Calculated properties

OH-terminated amorphous TiO₂ (4.1 OH nm⁻²), reaction HfCl4 → HfCl4* (between the inhibitors) at a full inhibitor layer of 3-hexyne (bound by hexyne + H* → C6H11*; 2.7 per nm²), at a gas pressure of 10 Pa, in a 1.46 nm² simulation cell by transition-state theory on optB88-vdW//r2SCAN+rVV10 (remark: not checked against measurements; a lower path may exist; from a constrained structure, not a true saddle; one patch of a glass that a learned potential made; the top may be a constrained point on the way into the layer; with estimated vibrations) => log10 of the rate constant of the reaction from the adsorbed state in s⁻¹ (250 °C) -1.7
Al-doped, O-deficient anatase TiO₂ (2 Al_Ti + 1 V_O in 12 f.u.), one SQS realization, zero-stress geometry, s.g. P1, axes in the parent anatase setting with a ≤ b by PBEsol on r2SCAN+rVV10 geometries (remark: not checked against measurements) => mean Born effective charge of O along a -2.94 e, mean Born effective charge of O along b -2.67 e, mean Born effective charge of O along c -2.64 e
α-cristobalite SiO₂(101), θ(F) = 4.9 nm⁻², ligand transfer F* + SiHCl(CH3)2 → Cl* + SiHF(CH3)2, which hands Cl to a top Si atom (originally bonded to 3 O and 1 F), 1.63 nm² surface cell by transition-state theory on rev-vdW-DF2//r2SCAN+rVV10 (remark: r2SCAN+rVV10 missed its lab check on barriers) => log10 of the rate of crossing the barrier in s⁻¹ (from the gas at 1 Torr, per free site, 150 °C) -17.3, log10 of the rate of crossing the barrier in s⁻¹ (from the gas at 1 Torr, per free site, 250 °C) -13.9, log10 of the rate of crossing the barrier in s⁻¹ (from the gas at 1 Torr, per free site, 350 °C) -11.5, log10 of the rate constant of crossing the barrier in s⁻¹ (from the adsorbed state, 150 °C) -9.4, log10 of the rate constant of crossing the barrier in s⁻¹ (from the adsorbed state, 250 °C) -5.4, log10 of the rate constant of crossing the barrier in s⁻¹ (from the adsorbed state, 350 °C) -2.6
β-Si3N4 (P63/m), vanadium (V, which isn't a vacancy) on Si's site, with the pure elements as reservoirs by HSE (remark: a hybrid suits this metal reservoir poorly; not checked against measurements) => formation energy with Fermi level in mid gap 1.03 eV, most stable charge with Fermi level in mid gap -1 e, formation energy with Fermi level at valence band top (charge +1) 0.08 eV, formation energy with Fermi level at valence band top (charge 0) 1.22 eV, formation energy with Fermi level at valence band top (charge -1) 3.92 eV, formation energy with Fermi level at valence band top (charge -2) 9.00 eV
bare C54-phase TiSi₂(001), O atom (bonded to N, and to Ti of the surface) of intact adsorbed N2O, coverage = 0.64/nm2 by RPBE ΔSCF on r2SCAN+rVV10 geometries (remark: its lab check passed, but had no case like this; the thin slab distorts; the surface is metastable, as it has a lower form; at best metastable, as a reacted form is lower) => core-level O 1s binding energy (from the Fermi level, calibrated to one measured line) 531.07 eV
adlayer of ZrCp on Si-terminated ZrSi2(021) (axes c < a < b), surface cell area 0.92 nm² by RPBE//rev-vdW-DF2 (remark: not checked against measurements) => mean formation energy per adsorbate (1.1 per nm², against Zr(s), CH4(g) and H2(g)) 3.96 eV, mean formation energy per adsorbate (2.2 per nm², against Zr(s), CH4(g) and H2(g)) 4.33 eV, mean formation energy per adsorbate (3.3 per nm², against Zr(s), CH4(g) and H2(g)) 4.79 eV, mean formation energy per adsorbate (4.4 per nm², against Zr(s), CH4(g) and H2(g)) 5.34 eV
an isolated pair of neutral Ta and Tl atoms, lowest electronic state found, positive if the Tl end is positive by scalar-relativistic r2SCAN => dipole moment (0.45 Å apart) -2.32 D, dipole moment (0.5 Å apart) -2.36 D, dipole moment (0.6 Å apart) -3.86 D, dipole moment (0.7 Å apart) -6.34 D, dipole moment (0.8 Å apart) -4.29 D, dipole moment (0.9 Å apart) -3.90 D
monoclinic HfO₂ (P2₁/c), Au_{Hf} defect, net spin moment: 0 μB for charge -3, 1 μB for charge -4 by r²SCAN (remark: it has rearranged away from the named sites; one charge is never the lowest (negative U); such energies were too low in their lab check) => vertical photoionization energy (electron release from charge -4) 1.90 eV